{"formula": "polar orthorhombic (Pca21) ZrO2 with Zn on 3.12% of the cation sites and W on 3.12% of the cation sites", "case": "stress-free, one quasi-random Zr30ZnWO64 cell", "xc": "LDA", "remark": "not checked against measurements", "Hill average of the bulk modulus, KH [GPa]": 214, "arithmetic mean of the Voigt and Reuss shear moduli [GPa]": 103}
{"formula": "Lu,Nb-codoped polar orthorhombic HfO2 (Pca2₁) with 3.12% Lu and 3.12% Nb on the cation sites", "case": "fully relaxed Hf30LuNbO64 supercell, one special quasi-random structure", "xc": "HSE06", "remark": "not checked against measurements", "Hill average of the bulk modulus, KH [GPa]": 215, "arithmetic mean of the Voigt and Reuss shear moduli [GPa]": 116}
{"formula": "La,Ta-codoped polar orthorhombic HfO2 (Pca2₁) with 12.5% La and 12.5% Ta on the cation sites", "case": "fully relaxed Hf24La4Ta4O64 supercell, one special quasi-random structure", "xc": "PBEsol", "remark": "not checked against measurements; the polar phase is strongly distorted; uncertain, as one strain is very soft", "Hill average of the bulk modulus, KH [GPa]": 144, "arithmetic mean of the Voigt and Reuss shear moduli [GPa]": 67}
{"formula": "Ca,Nb-codoped polar orthorhombic HfO2 (Pca2₁) with 3.12% Ca and 6.25% Nb on the cation sites", "case": "fully relaxed Hf29Nb2CaO64 supercell, one special quasi-random structure", "xc": "HSE06", "remark": "not checked against measurements", "Hill average of the bulk modulus, KH [GPa]": 209, "arithmetic mean of the Voigt and Reuss shear moduli [GPa]": 114}
{"formula": "titanium-doped HfO2 in the polar Pca2_1 phase, Ti on 12.5% of cation sites", "case": "fully relaxed Hf28Ti4O64 supercell, one special quasi-random structure", "xc": "LDA", "remark": "not checked against measurements", "Hill average of the bulk modulus, KH [GPa]": 225, "arithmetic mean of the Voigt and Reuss shear moduli [GPa]": 116}
{"formula": "polar orthorhombic (Pca21) Hf0.5Zr0.5O2 with Y on 6.25% of the cation sites and F on 3.12% of the anion sites", "case": "stress-free, one quasi-random Hf15Zr15Y2O62F2 cell", "xc": "PBEsol", "remark": "not checked against measurements", "Hill average of the bulk modulus, KH [GPa]": 209, "arithmetic mean of the Voigt and Reuss shear moduli [GPa]": 104}
{"formula": "ferroelectric orthorhombic (Pca2_1) ZrO2 with 1.56% uncompensated oxygen vacancies (per O site)", "case": "no applied stress or strain, modeled with a Zr32O63 cell", "xc": "LDA", "remark": "not checked against measurements", "Hill average of the bulk modulus, KH [GPa]": 219, "arithmetic mean of the Voigt and Reuss shear moduli [GPa]": 108}
{"formula": "tetragonal (P42/nmc) Hf0.5Zr0.5O2 co-doped with Y on 6.25% and Gd on 6.25% of the cation sites, with compensating vacancies on 3.12% of the O sites", "case": "fully relaxed Hf14Zr14Y2Gd2O62 supercell, one special quasi-random structure", "xc": "r2SCAN+rVV10", "remark": "not checked against measurements; the tetragonal cell is distorted, and is tetragonal only on average; nearer to cubic than to tetragonal", "Hill average of the bulk modulus, KH [GPa]": 217, "arithmetic mean of the Voigt and Reuss shear moduli [GPa]": 84}
{"formula": "tetragonal (P42/nmc) ZrO2 co-doped with Gd on 6.25% and Ti on 3.12% of the cation sites, with compensating vacancies on 1.56% of the O sites", "case": "fully relaxed Zr29Gd2TiO63 supercell, one special quasi-random structure", "xc": "r2SCAN+rVV10", "remark": "not checked against measurements", "Hill average of the bulk modulus, KH [GPa]": 199, "arithmetic mean of the Voigt and Reuss shear moduli [GPa]": 66}
{"formula": "Gd-doped polar orthorhombic Hf0.5Zr0.5O2 (Pca2₁) with Gd on 6.25% of cation sites and charge-compensating vacancies on 1.56% of O sites", "case": "fully relaxed Hf15Zr15Gd2O63 supercell, one special quasi-random structure", "xc": "HSE06", "remark": "not checked against measurements", "Hill average of the bulk modulus, KH [GPa]": 205, "arithmetic mean of the Voigt and Reuss shear moduli [GPa]": 103}
{"formula": "polar orthorhombic (space group No. 29) HfO2 with Sn on 3.12% of cation sites and uncompensated V_O on 3.12% of the O sublattice", "case": "fully relaxed Hf31SnO62 supercell, one special quasi-random structure", "xc": "r2SCAN+rVV10", "remark": "not checked against measurements", "Hill average of the bulk modulus, KH [GPa]": 214, "arithmetic mean of the Voigt and Reuss shear moduli [GPa]": 112}
{"formula": "polar orthorhombic (space group No. 29) HfO2 co-substituted with Al (12.5% of cation sites) and Si (6.25% of cation sites) plus compensating O-site vacancies (3.12% of O sites)", "case": "fully relaxed Hf26Al4Si2O62 supercell, one special quasi-random structure", "xc": "PBEsol", "remark": "not checked against measurements; uncertain, as one strain is very soft", "Hill average of the bulk modulus, KH [GPa]": 181, "arithmetic mean of the Voigt and Reuss shear moduli [GPa]": 75}
{"formula": "polar o-Hf0.5Zr0.5O2 co-doped with cation-site Nb (6.25%) and anion-site N (3.12%)", "case": "fully relaxed Hf15Zr15Nb2O62N2 supercell, one special quasi-random structure", "xc": "r2SCAN", "remark": "not checked against measurements", "Hill average of the bulk modulus, KH [GPa]": 207, "arithmetic mean of the Voigt and Reuss shear moduli [GPa]": 110}
{"formula": "Cr-doped polar orthorhombic ZrO2 (Pca2₁) with Cr on 12.5% of cation sites and charge-compensating vacancies on 3.12% of O sites", "case": "fully relaxed Zr28Cr4O62 supercell, one special quasi-random structure", "xc": "PBEsol", "remark": "not checked against measurements", "Hill average of the bulk modulus, KH [GPa]": 201, "arithmetic mean of the Voigt and Reuss shear moduli [GPa]": 85}
{"formula": "tetragonal (P42/nmc) Hf0.5Zr0.5O2 co-doped with La on 6.25% and Sc on 6.25% of the cation sites, with compensating vacancies on 3.12% of the O sites", "case": "fully relaxed Hf14Zr14La2Sc2O62 supercell, one special quasi-random structure", "xc": "r2SCAN+rVV10", "remark": "not checked against measurements; the tetragonal cell is distorted, and is tetragonal only on average", "Hill average of the bulk modulus, KH [GPa]": 196, "arithmetic mean of the Voigt and Reuss shear moduli [GPa]": 75}
{"formula": "monoclinic (P21/c) Hf0.5Zr0.5O2 with Sc on 6.25% of cation sites and F on 3.12% of anion sites", "case": "fully relaxed Hf15Zr15Sc2O62F2 supercell, one special quasi-random structure", "xc": "r2SCAN+rVV10", "remark": "not checked against measurements", "Hill average of the bulk modulus, KH [GPa]": 186, "arithmetic mean of the Voigt and Reuss shear moduli [GPa]": 96}
{"formula": "polar orthorhombic (Pca21) Hf0.5Zr0.5O2 with In on 12.5% of the cation sites and Nb on 12.5% of the cation sites", "case": "stress-free, one quasi-random Hf12Zr12In4Nb4O64 cell", "xc": "r2SCAN+rVV10", "remark": "not checked against measurements", "Hill average of the bulk modulus, KH [GPa]": 193, "arithmetic mean of the Voigt and Reuss shear moduli [GPa]": 105}
{"formula": "ZrO2:Ge (space group P42/nmc, 12.5 at.% Ge on a cation basis, dopants successively filling neighboring cation planes ⊥ the polar phase's a axis)", "case": "no applied stress or strain, modeled with a Zr28Ge4O64 cell", "xc": "r2SCAN+rVV10", "remark": "not checked against measurements; the tetragonal cell is distorted, and is tetragonal only on average", "Hill average of the bulk modulus, KH [GPa]": 203, "arithmetic mean of the Voigt and Reuss shear moduli [GPa]": 72}
{"formula": "tetragonal polymorph of HfO2 (P42/nmc) with 6.25% of its cation sites taken by Lu and 6.25% by Ta", "case": "fully relaxed Hf28Lu2Ta2O64 supercell, one special quasi-random structure", "xc": "r2SCAN+rVV10", "remark": "not checked against measurements; the tetragonal cell is distorted, and is tetragonal only on average", "Hill average of the bulk modulus, KH [GPa]": 199, "arithmetic mean of the Voigt and Reuss shear moduli [GPa]": 58}
{"formula": "Co-doped m-HfO2 (P21/c), 9.38 cat% Co, with 4.69% compensating O vacancies", "case": "fully relaxed Hf29Co3O61 supercell, one special quasi-random structure", "xc": "r2SCAN+rVV10", "remark": "not checked against measurements", "Hill average of the bulk modulus, KH [GPa]": 203, "arithmetic mean of the Voigt and Reuss shear moduli [GPa]": 91}
{"formula": "polar orthorhombic (Pca21) Hf0.5Zr0.5O2 with Sc on 12.5% of the cation sites and Ta on 12.5% of the cation sites", "case": "stress-free, one quasi-random Hf12Zr12Sc4Ta4O64 cell", "xc": "LDA", "remark": "not checked against measurements", "Hill average of the bulk modulus, KH [GPa]": 224, "arithmetic mean of the Voigt and Reuss shear moduli [GPa]": 113}
{"formula": "Bi-doped polar orthorhombic Hf0.5Zr0.5O2 (Pca2₁) with Bi on 12.5% of cation sites and charge-compensating vacancies on 3.12% of O sites", "case": "fully relaxed Hf14Zr14Bi4O62 supercell, one special quasi-random structure", "xc": "r2SCAN", "remark": "not checked against measurements", "Hill average of the bulk modulus, KH [GPa]": 168, "arithmetic mean of the Voigt and Reuss shear moduli [GPa]": 80}
{"formula": "Ba-doped polar orthorhombic HfO2 (Pca2₁) with Ba on 9.38% of cation sites and charge-compensating vacancies on 4.69% of O sites", "case": "fully relaxed Hf29Ba3O61 supercell, one special quasi-random structure", "xc": "PBEsol", "remark": "not checked against measurements; a more distorted form of the stress-free polar phase is lower", "Hill average of the bulk modulus, KH [GPa]": 166, "arithmetic mean of the Voigt and Reuss shear moduli [GPa]": 86}
{"formula": "P42/nmc tetragonal ZrO2, Pb on 3.12% of cation sites, compensating O vacancies on 1.56% of O sites", "case": "fully relaxed Zr31PbO63 supercell, one special quasi-random structure", "xc": "r2SCAN+rVV10", "remark": "not checked against measurements", "Hill average of the bulk modulus, KH [GPa]": 183, "arithmetic mean of the Voigt and Reuss shear moduli [GPa]": 66}
{"formula": "polar orthorhombic (Pca21) Hf0.5Zr0.5O2 with Sr on 3.12% of the cation sites and compensating vacancies on 1.56% of the O sites", "case": "stress-free, one quasi-random Zr16Hf15SrO63 cell", "xc": "r2SCAN", "remark": "not checked against measurements", "Hill average of the bulk modulus, KH [GPa]": 203, "arithmetic mean of the Voigt and Reuss shear moduli [GPa]": 104}
{"formula": "Sb-doped polar orthorhombic Hf0.5Zr0.5O2 (Pca2₁) with Sb on 6.25% of cation sites and charge-compensating vacancies on 1.56% of O sites", "case": "fully relaxed Hf15Zr15Sb2O63 supercell, one special quasi-random structure", "xc": "LDA", "remark": "not checked against measurements", "Hill average of the bulk modulus, KH [GPa]": 213, "arithmetic mean of the Voigt and Reuss shear moduli [GPa]": 105}
{"formula": "P42/nmc tetragonal Hf0.5Zr0.5O2, Al on 12.5% of cation sites, compensating O vacancies on 3.12% of O sites", "case": "fully relaxed Hf14Zr14Al4O62 supercell, one special quasi-random structure", "xc": "r2SCAN+rVV10", "remark": "not checked against measurements; the tetragonal cell is distorted, and is tetragonal only on average", "Hill average of the bulk modulus, KH [GPa]": 212, "arithmetic mean of the Voigt and Reuss shear moduli [GPa]": 89}
{"formula": "Ga-doped m-HfO2 (P21/c), 18.8 cat% Ga, with 4.69% compensating O vacancies", "case": "fully relaxed Hf26Ga6O61 supercell, one special quasi-random structure", "xc": "r2SCAN+rVV10", "remark": "not checked against measurements", "Hill average of the bulk modulus, KH [GPa]": 190, "arithmetic mean of the Voigt and Reuss shear moduli [GPa]": 85}
{"formula": "polar orthorhombic (Pca21) ZrO2 with Al on 3.12% of the cation sites, Y on 3.12% of the cation sites and compensating vacancies on 1.56% of the O sites", "case": "stress-free, one quasi-random Zr30AlYO63 cell", "xc": "HSE06", "remark": "not checked against measurements", "Hill average of the bulk modulus, KH [GPa]": 193, "arithmetic mean of the Voigt and Reuss shear moduli [GPa]": 95}
{"formula": "polar orthorhombic (space group No. 29) ZrO2 co-substituted with La (6.25% of cation sites) and Si (3.12% of cation sites) plus compensating O-site vacancies (1.56% of O sites)", "case": "fully relaxed Zr29La2SiO63 supercell, one special quasi-random structure", "xc": "HSE06", "remark": "not checked against measurements; the polar phase is strongly distorted; uncertain, as one strain is very soft", "Hill average of the bulk modulus, KH [GPa]": 167, "arithmetic mean of the Voigt and Reuss shear moduli [GPa]": 73}
{"formula": "O-deficient monoclinic Hf0.75Zr0.25O2 (P21/c) with 4.69% of O sites vacant and uncompensated", "case": "fully relaxed Hf24Zr8O61 supercell, one special quasi-random structure", "xc": "r2SCAN+rVV10", "remark": "not checked against measurements", "Hill average of the bulk modulus, KH [GPa]": 168, "arithmetic mean of the Voigt and Reuss shear moduli [GPa]": 97}
{"formula": "monoclinic (P21/c) HfO2 with Si on 12.5% of the cation sites, with the dopants filling adjacent cation planes in turn, normal to the polar phase's a axis", "case": "stress-free, Hf28Si4O64 cell", "xc": "r2SCAN+rVV10", "remark": "not checked against measurements", "Hill average of the bulk modulus, KH [GPa]": 211, "arithmetic mean of the Voigt and Reuss shear moduli [GPa]": 92}